## CuInOTe (space group P4/nmm)
BEEF-vdW results
volume: 19.6 Å³ per atom

## AgGaS2 (space group P3m1)
B3LYP results
calculated band gap: 2.12 eV
measured: AgGaS2 (chalcopyrite, I-42d): band gap 2.7 eV (298 K)

## Ta$_3$W$_3$Ti$_2$ (space group Immm)
r²SCAN+D3(BJ)-ATM results
density of states within about 0.2 eV of the Fermi level: 0.996 states/eV per atom

## C$_3$NH$_5$Br, 2D sheet
DFT-PBEsol results
remark: doubtful
hole mass (harmonic mean over directions): 2.865 m_e

## TaZrW2C4 (space group P2/m)
AM05 results
density of states within about 0.2 eV of the Fermi level: 0.340 states/eV per atom

## P$_2$S$_2$Se (space group Immm)
PET-OMat-S (machine-learned potential) results
remark: without LO-TO splitting
top optical phonon: 342 cm⁻¹

## magnesium pyrovanadate (Mg$_2$V$_2$O$_7$) (space group C2/m)
SevenNet-0 (machine-learned potential) results
lowest optical phonon at the zone centre (negative if imaginary): 64.73 cm⁻¹

## VHfTaTe$_6$ (space group R3)
rev-vdW-DF2 results
net moment: 0.19 μB per atom